Calculated properties

compound, system, functional, shortest distance from the molecule's C to the surface's Co [Å], height of the precursor's Ru above the undisturbed layer's top heavy atom [Å], net Bader charge of the adsorbed molecule [e]
bare Co(0001), "tricarbonyl(trimethylenemethane)ruthenium adsorbed on a full inhibitor layer of bis(dimethylamino)dimethylsilane (bound by SiMe2(NMe2)2 → SiC6H17N2* + ½ H2; 0.7 per nm²), 1.47 nm² cell", r2SCAN+rVV10, 1.93, -2.4, -1.96